Computed values

Within DFT-PBE, the (110) surface of MoB4 [Immm] (7.6 Å film) is found to have an E_surf of 1.98 J m-2.
the hexagonal NbSi₂ (0001) surface (11.0 Å slab) was studied in MACE-MPA-0 (machine-learned potential), where its E_surf equals 1.97 J m-2.
the Fe₂Ni₃ (001) surface [Immm] (6.3 Å slab) was studied in DFT-PBE, where its E_surf equals 2.32 J m-2.
the Ni₃Cd₂Sn₂ (110) surface [C2/m] (11.6 Å slab) was studied in PET-OMat-S (machine-learned potential), where its E_surf equals 1.00 J m-2.
Within DFT-PBE, the anatase TiO₂ (110) surface [I4₁/amd] (9.3 Å slab) is found to have an E_surf of 1.12 J m-2. In experiments on TiO2 (anatase, I41/amd), the mean surface energy is 0.74 J/m² (anhydrous surface).
The (100) surface of InAl4P3As2 [Imm2] (6.0 Å film) was studied in MACE-MPA-0 (machine-learned potential), where its E_surf equals 0.69 J m-2.
Within SevenNet-0 (machine-learned potential), the AgCu₂Sn (010) surface [P2₁/m] (9.0 Å slab) is found to have an E_surf of 0.73 J m-2.
Within DFT-r2SCAN, the alpha-MoB₂ (11-20) surface [P6/mmm] (9.1 Å slab) is found to have an E_surf of 2.24 J m-2.
Within DFT-r2SCAN, the GeSc₂Se₂Te₂ (010) surface [Imm2] (14.2 Å slab) (remark: doubtful: it includes the strain energy of another functional's geometry) is found to have an E_surf of 0.29 J m-2.
Within DFT-r2SCAN, the (110) surface of Ni3Sn4 [C2/m] (11.6 Å film) (remark: doubtful: it includes the strain energy of another functional's geometry) is found to have an E_surf of 1.19 J m-2.
the ZrO₂ (100) surface [P4₂/nmc] (3.6 Å slab) was studied in rigid-ion Morse (force field) (remark: doubtful), where its E_surf equals 2.16 J m-2. When ZrO2 (tetragonal, P42/nmc) is measured, the mean surface energy is 0.9 J/m² (nanostructure, surface enthalpy, nanocrystalline samples, area from XRD crystallite size, oxide melt solution calorimetry).
Within DFT-PBEsol, the ordered W₀.₅Mo₀.₅N (11-20) surface [P3m1] (8.7 Å slab) is found to have an E_surf of 1.54 J m-2.